Compound  Symmetry  Case  Theory  Result
Au4TiLa2O2  P4/mmm  -  r²SCAN  formation enthalpy -1.47 eV/atom
Rb3K11Se3P4O16  P1  (1-11) surface  r²SCAN  E_surf 0.33 J m⁻²
AlAu6Si  P21  -  r²SCAN  volume per atom 18.0 Å³/atom
MgSc5Si  P4/mmm  -  r²SCAN  volume per atom 23.3 Å³/atom